Simulation summary

* Na6Cu3Ti2GeO12 [P-1]: r2SCAN+U theoretical fundamental gap including spin–orbit effects 1.79 eV
* PtIr2OsP4Te4 [P1]: DFT-HSE06 volume per atom 18.5 Å³/atom
* Sr2GeMoO6 [P4/mmm], wavelength: 633, thickness: 10: r2SCAN+rVV10 lowest plasma energy ħω_p over all polarisations 0.34 eV, ratio of the two largest principal plasma energies (smaller/larger) 0.33, spectral width of the transparent region above the lowest plasmon frequency 0.02 eV, spectral reflectance at 633 nm 47 %, LSPR quality factor −ε′/ε″ (λ = 633 nm) 0.82, CIELAB lightness 51
* Tl2ZnSiTe4 [I-42m], (321) surface: DFT-r2SCAN γ_surf 0.24 J/m^2